According to HSE06, Co on the Ti site (CoTi) in rutile (O$_2$Ti) (q = 0, S = 1/2, approximately C1 symmetry) (remark: a lower, rearranged state exists) has a net spin on all the Co atoms of 1.04 electrons, a net spin on all the O atoms of -0.04 electrons and a net spin on all the Ti atoms of -0.01 electrons.
According to r2SCAN, an O atom (bonded to 2 In and 1 Ga; 3.73 Å from the defect) at interstitial H (charge +1; as a hydroxyl; nearest metals Ga at 2.5 Å, In at 2.6 Å, Ga at 2.7 Å, Ga at 2.8 Å and In at 3.2 Å) in non-crystalline In-Ga oxide of metal composition In:Ga = 1:2 (remark: not checked against measurements; a learned potential made the glass; without the cell's charged background, about 0.2 eV higher per unit of positive charge; with the core hole its sign may differ) has an initial-state O 1s binding-energy shift (relative to its element's mean in the defect-free film) of -0.06 eV and an initial-state O 1s binding-energy shift (relative to the same atom without the defect) of 0.25 eV.
According to harmonic transition-state theory on r2SCAN+rVV10//rev-vdW-DF2, chlorine-assisted abstraction HCOOH* + Cl* → HCOO* + HCl* on Rh(211) precovered with 5.6 Cl per nm² (supercell area of 1.07 nm²) (remark: the same calculation in rev-vdW-DF2 missed its lab check on clean surfaces' barriers; the saddle has no imaginary mode on a rigid slab; the slab's lower magnetic state isn't used) has a log10 of the forward rate constant in s⁻¹ (200 °C, per site at unit coverages) of 6.3, a log10 of the forward rate constant in s⁻¹ (300 °C, per site at unit coverages) of 7.2, a log10 of the forward rate constant in s⁻¹ (400 °C, per site at unit coverages) of 7.9 and a log10 of the backward rate constant in s⁻¹ (300 °C, per site at unit coverages) of 9.8.
According to rev-vdW-DF2, Si-terminated ZrSi$_2$(021) with one Zr atom 4.3 Å below the surface replaced by Ir (c shortest, b longest axis (c < a < b)) (remark: this method missed its lab check on pure metals) has a substitution energy (Ir taken from solid Ir, Zr returned to solid Zr) of 2.95 eV and a segregation energy (from the like site 4.6 Å deep, negative if this site is favored) of 0.11 eV.
At the transition-state theory on HSE06-D3(BJ)//r2SCAN+rVV10 with a ωB97M-V cluster correction level, the reaction Si-H* + GeBr4 → Si-GeBr3* + HBr (ligand exchange on a hydrogen-ended surface) on Si(100)-(2×1), with one H on each dimer atom (1.18 nm² cell) (remark: not checked against measurements) shows a log10 of the rate constant of crossing the barrier in s⁻¹ (from the adsorbed state, 300 °C) of -1.3 and a log10 of the rate constant of crossing the barrier in s⁻¹ (from the adsorbed state, 400 °C) of 0.9.
At the r2SCAN on HSE06 geometries level, a Mg–Si defect pair (MgSi–SiC) in 4H-CSi [P6$_3$mc, #186] (4H polytype, charge +3, spin 1/2, on the quasi-cubic site of C and the quasi-cubic site of Si, about Cs symmetry, nucleus: Si with 3 C at 1.86 to 1.89 Å, 3.25 Å from the atom with the most spin) (remark: the isotropic part lacks core polarization) shows an isotropic ²⁹Si hyperfine coupling a of 35.8 MHz and an axial ²⁹Si hyperfine coupling b (A∥ = a + 2b) of 6.95 MHz.
According to RPBE//r2SCAN+rVV10, the ligand transfer F* + AlCl(CH3)2 → Cl* + AlF(CH3)2, which hands Cl to a top Al atom (originally bonded to 6 F; already with 2 Cl in place of as many F) on α-AlF3(01-12) at its sixfold site (1.92 nm² cell) (remark: not checked against measurements) has an adsorption energy before reaction (negative if bound) of -0.98 eV.
According to r2SCAN on HSE06 geometries, Ir on the Ga site (IrGa) in wurtzite GaN (charge +1, spin 1/2, about Cs symmetry, nucleus: Ga with 4 N at 1.93 to 1.99 Å, 3.19 Å from the atom with the most spin, mean of 2 alike) has a quadrupole coupling eQVzz/h of ⁶⁹Ga of 13.5 MHz and a net spin on the atom (in its Voronoi cell) of 0.000 electrons.
At the r2SCAN ΔSCF on r2SCAN+rVV10 geometries level, a Ti atom (in I3Ti; bonded to 3 I, and to 3 N of the surface) of the adsorbed product of the step N-H* + TiI4 → N-TiI3* + HI on TiN(111), with a full layer of NH in the places of the next N (coverage 1.08 per nm²) (remark: not checked against measurements; an idealized termination; the product may have lower forms; less sure for a transition metal in a compound) shows a core-level Ti 2p3/2 binding-energy shift (relative to Ti bonded to 4 I in gaseous titanium tetraiodide, after adding the adsorbate-free surface's work function) of -5.23 eV, an initial-state part of the Ti 2p3/2 shift (relative to Ti bonded to 4 I in gaseous titanium tetraiodide, after adding the adsorbate-free surface's work function) of -2.71 eV and a final-state (screening) part of the Ti 2p3/2 shift (relative to Ti bonded to 4 I in gaseous titanium tetraiodide, after adding the adsorbate-free surface's work function) of -2.52 eV.
At the r2SCAN on r2SCAN+rVV10 geometries level, a free-standing ZrO$_2$ slab (parent phase: monoclinic P21/c, orientation: (-111), cation layers: 6) (unpassivated, 1 La on Zr sites and 1 F on O sites per 44 Å² surface cell, dopants in the subsurface cation layer) (remark: not checked against measurements) shows a solution energy (taking up hexagonal La2O3 and HF and giving off monoclinic ZrO2 and H2O) of -0.084 eV per La and a change on doping in the vacuum-level step (face near the dopants minus far face) of 0.50 eV.
At the PBEsol level, the Σ5 (310)[001] symmetric tilt coincidence-site-lattice boundary in CsCl-type IrAl with Cl occupying the Ir site (one impurity atom per 0.85 nm²) (remark: not checked against measurements) shows a segregation energy from a substitutional site in bulk IrAl (negative if bound) (most stable site) of -1.76 eV.
At the G0W0@ωB97X-D3(BJ)//ωB97X-D3(BJ) level, gaseous CrO(OH) (name: hydroxooxochromium) (remark: not checked against measurements) shows a binding energy of occupied level 7 (counted from the highest, with levels of like energy grouped) of 12.7 eV, a binding energy of occupied level 8 (counted from the highest, with levels of like energy grouped) of 12.8 eV, a binding energy of occupied level 9 (counted from the highest, with levels of like energy grouped) of 12.9 eV, a binding energy of occupied level 10 (counted from the highest, with levels of like energy grouped) of 13.2 eV, a binding energy of occupied level 11 (counted from the highest, with levels of like energy grouped) of 17.4 eV and a binding energy of occupied level 12 (counted from the highest, with levels of like energy grouped) of 27.5 eV.